DFT results

O-doped Mo Σ9(114) grain boundary (interstitial positions 1 and 3 both occupied) | DFT (r2SCAN) | per-defect segregation energy: -2.49 eV | grain boundary energy: -1.66 J m-2 | volume expansion per unit boundary area: 0.758 angstrom
Σ = 3 (111) boundary in molybdenum with the atom at its spacious site removed | r²SCAN (VASP, on a learned potential's structure, cutoff ev: 450, mesh ang: 32, semicore: True) | per-defect segregation energy: -3.01 eV